{"formula": "Cu_Ni defect 0.3 Å beneath the Ni/Si-terminated (111) surface of NiSi", "case": "c > a > b cell setting", "xc": "r²SCAN+rVV10 on rescaled rev-vdW-DF2 geometries", "remark": "the same calculation in rev-vdW-DF2 missed its lab check on pure metals", "energy to replace one nickel atom with copper, using solid copper and ferromagnetic solid nickel as reservoirs [eV]": 0.89, "energy of segregation from the corresponding site 4.0 Å deep to this site (negative if favorable) [eV]": -0.40}
{"formula": "one Zn atom filling a single Co vacancy 2.1 Å beneath the Al/Co-terminated (110) facet of CoAl", "xc": "RPBE on rescaled rev-vdW-DF2 geometries", "remark": "the same calculation in rev-vdW-DF2 missed its lab check on pure metals", "energy to replace one cobalt atom with zinc, using solid zinc and ferromagnetic solid cobalt as reservoirs [eV]": 1.06, "energy of segregation from the corresponding site 4.1 Å deep to this site (negative if favorable) [eV]": -0.59}
{"formula": "one W atom filling a single Ni vacancy 4.2 Å beneath the Al/Ni-terminated (110) facet of NiAl", "xc": "BEEF-vdW on rescaled rev-vdW-DF2 geometries", "remark": "the same calculation in rev-vdW-DF2 missed its lab check on pure metals", "energy to replace one nickel atom with tungsten, using solid tungsten and ferromagnetic solid nickel as reservoirs [eV]": 2.39}
{"formula": "Sn in place of one Mo atom 4.0 Å below the stepped Mo(321) surface", "xc": "BEEF-vdW on rescaled rev-vdW-DF2 geometries", "remark": "the same calculation in rev-vdW-DF2 missed its lab check on pure metals", "substitution energy referenced to solid α-Sn and solid Mo [eV]": 0.74}
{"formula": "one iodine atom replacing titanium at a lattice site 4.2 Å below the terminating aluminum layer of the gamma-phase TiAl (110) surface", "case": "Miller indices in the 4-atom cell setting", "xc": "rev-vdW-DF2", "remark": "this method missed its lab check on pure metals", "substitution energy ΔE_sub (I source: HI gas minus 0.5 H2, Ti sink: solid Ti) [eV]": 2.64}
{"formula": "B in place of one Si atom 4.5 Å below the Si-terminated CoSi2(111) surface", "xc": "BEEF-vdW on rescaled rev-vdW-DF2 geometries", "remark": "the same calculation in rev-vdW-DF2 missed its lab check on pure metals; the thin clean slab is slightly more stable with its upper planes slid; a whole plane shifted sideways, so it may depend on the slab's size", "B-on-Si defect formation energy E_f (chemical potentials: gas-phase BH3 − 3/2 H2 for B, elemental solid for Si) [eV]": 0.50}
{"formula": "one boron atom incorporated in MnP-type RhSi at the silicon lattice site 4.2 Å below the (011) surface terminated by silicon", "case": "c > a > b cell setting", "xc": "RPBE on rescaled rev-vdW-DF2 geometries", "remark": "the same calculation in rev-vdW-DF2 missed its lab check on pure metals", "B-on-Si defect formation energy E_f (chemical potentials: gas-phase BH3 − 3/2 H2 for B, elemental solid for Si) [eV]": 1.07}
{"formula": "IrSi(011) slab with one P atom substituted at the Ir site 0.6 Å below its Si-terminated surface", "case": "axis convention b < a < c, P relaxes away from the substitutional site", "xc": "RPBE on rescaled rev-vdW-DF2 geometries", "remark": "the same calculation in rev-vdW-DF2 missed its lab check on pure metals", "P-on-Ir defect formation energy E_f (chemical potentials: gas-phase PH3 − 3/2 H2 for P, elemental solid for Ir) [eV]": 1.05}